| crystal | case | functional | remark | C_Q (e²qQ/h) of ¹⁷O [MHz] | quadrupole asymmetry parameter η |
|---|---|---|---|---|---|
| a-In-Ga-O (cation ratio In:Ga = 2:1) | O atom (bonded to 3 In and 1 Ga at 1.91 to 2.46 Å), quenched sample no. 4, free of defects | r2SCAN | such values missed their lab check; a learned potential made the glass; the sign means little, as η is near 1 | -2.27 | 0.95 |